Computed values

Q: What does phonons at Γ and the response to a field (r2SCAN+rVV10) give for SrBi2Te4 (R-3m)?
A: The static dielectric constant used in AMSET is 35.9 and the effective polar phonon frequency in energy units is 15 meV.

Task: estimate the phonons at Γ and the response to a field (r2SCAN+rVV10) result for ZnInAsS (R3m).
Answer: static dielectric constant used in AMSET 12.3 and effective polar phonon frequency in energy units 33 meV

Task: estimate the phonons at Γ and the response to a field (r2SCAN+rVV10) result for tetragonal RbInTe₂ (I4/mcm) (temperature: 900, carriers: electrons, doping: 19).
Answer: static dielectric constant used in AMSET 9.4 and effective polar phonon frequency in energy units 18 meV

Task: estimate the phonons at Γ and the response to a field (r2SCAN+rVV10) result for orthorhombic Y₂Te₃ (Fddd).
Answer: static dielectric constant used in AMSET 16.5 and effective polar phonon frequency in energy units 23 meV

Task: estimate the phonons at Γ and the response to a field (r2SCAN+rVV10) result for rhombohedral SnGe₄Te₄Se (R3m).
Answer: static dielectric constant used in AMSET 84.2 and effective polar phonon frequency in energy units 19 meV

Task: estimate the phonons at Γ and the response to a field (r2SCAN+rVV10) result for Cd4TeS3 (Pmn21).
Answer: static dielectric constant used in AMSET 9.4 and effective polar phonon frequency in energy units 31 meV

Task: estimate the phonons at Γ and the response to a field (r2SCAN+rVV10) result for tetragonal ordered Mg₀.₅Hg₀.₅Te (I-42d) (temperature: 600, bands: hse06, carriers: electrons, doping: 19).
Answer: static dielectric constant used in AMSET 12.8 and effective polar phonon frequency in energy units 13 meV

Task: estimate the phonons at Γ and the response to a field (r2SCAN+rVV10) result for orthorhombic Zn₂BeO₃ (Cmc2₁) (temperature: 600, bands: hse06, carriers: electrons, doping: 19).
Answer: static dielectric constant used in AMSET 8.5 and effective polar phonon frequency in energy units 78 meV

Q: What does phonons at Γ and the response to a field (r2SCAN+rVV10) give for arsenopyrite-type RuSbTe (P2₁/c)?
A: The static dielectric constant used in AMSET is 26.4 and the effective polar phonon frequency in energy units is 30 meV.

Q: What does phonons at Γ and the response to a field (r2SCAN+rVV10) give for tetragonal CsZn₄P₃ (P4/mmm)?
A: The static dielectric constant used in AMSET is 20.3 and the effective polar phonon frequency in energy units is 26 meV.

Task: estimate the phonons at Γ and the response to a field (r2SCAN+rVV10) result for monoclinic In₂Se₃ (Cc).
Answer: static dielectric constant used in AMSET 11.3 and effective polar phonon frequency in energy units 18 meV

Task: estimate the phonons at Γ and the response to a field (r2SCAN+rVV10) result for tetragonal Cd₅OS₄ (I-4m2).
Answer: static dielectric constant used in AMSET 9.7 and effective polar phonon frequency in energy units 39 meV

Q: What does phonons at Γ and the response to a field (r2SCAN) give for tetragonal LiCuO (I4/mmm)?
A: The static dielectric constant used in AMSET is 7.9 and the effective polar phonon frequency in energy units is 66 meV.

Task: estimate the phonons at Γ and the response to a field (r2SCAN+rVV10) result for monoclinic FeSbSe (P2₁/c).
Answer: static dielectric constant used in AMSET 34.6 and effective polar phonon frequency in energy units 37 meV

Task: estimate the phonons at Γ and the response to a field (r2SCAN) result for In3GaP4 (P-43m).
Answer: static dielectric constant used in AMSET 12.5 and effective polar phonon frequency in energy units 43 meV

Q: What does phonons at Γ and the response to a field (r2SCAN) give for tetragonal ordered In₀.₅Al₀.₅Sb (P-4m2)?
A: The static dielectric constant used in AMSET is 13.9 and the effective polar phonon frequency in energy units is 24 meV.

Q: What does phonons at Γ and the response to a field (r2SCAN) give for Mg5ZnO6 (C2/m)?
A: The static dielectric constant used in AMSET is 11.4 and the effective polar phonon frequency in energy units is 82 meV.

Task: estimate the phonons at Γ and the response to a field (r2SCAN+rVV10) result for orthorhombic BaHoAgSe₃ (Cmcm) (temperature: 300, carriers: holes, doping: 19).
Answer: static dielectric constant used in AMSET 15.5 and effective polar phonon frequency in energy units 21 meV

Q: What does phonons at Γ and the response to a field (r2SCAN+rVV10) give for orthorhombic Ba₃TaAs₃O (Pnma)?
A: The static dielectric constant used in AMSET is 13.3 and the effective polar phonon frequency in energy units is 20 meV.

Task: estimate the phonons at Γ and the response to a field (r2SCAN+rVV10) result for orthorhombic AgPS (Pnma).
Answer: static dielectric constant used in AMSET 11.0 and effective polar phonon frequency in energy units 18 meV

Q: What does phonons at Γ and the response to a field (r2SCAN) give for tetragonal Ba₃In₂O₆ (I4/mmm)?
A: The static dielectric constant used in AMSET is 22.2 and the effective polar phonon frequency in energy units is 43 meV.

Q: What does phonons at Γ and the response to a field (r2SCAN+rVV10) give for cubic ordered Cd₀.₇₅Zn₀.₂₅Se (P-43m)?
A: The static dielectric constant used in AMSET is 9.8 and the effective polar phonon frequency in energy units is 26 meV.

Task: estimate the phonons at Γ and the response to a field (r2SCAN+rVV10) result for tetragonal MgGeP₂ (I-42d).
Answer: static dielectric constant used in AMSET 10.6 and effective polar phonon frequency in energy units 49 meV

Q: What does phonons at Γ and the response to a field (r2SCAN+rVV10) give for tetragonal CdP₂?
A: The static dielectric constant used in AMSET is 10.6 and the effective polar phonon frequency in energy units is 24 meV.